HSE gives the (110) surface of V4Pt5Au (P4/mmm) (5.7 Å film) a WF of 4.84 eV.

HSE gives Ag substituting for Pd (next to 2 Ge and 9 Pd) in Pd5Ge (C2/m, monoclinic) (sublattice concentration 1/30) a DOS within ~0.4 eV of EF of 0.364 states/eV per atom.

DFT-LDA predicts that the (10-10) facet of Pt3Pd2Cu (P-3m1, trigonal) (9.4 Å thick film) (remark: doubtful: it includes the strain energy of another functional's geometry) has a surface energy of 2.26 J/m².

r2SCAN+rVV10 gives the (100) facet of MgPdGa (I4mm, tetragonal) (8.1 Å thick film) a WF of 3.90 eV.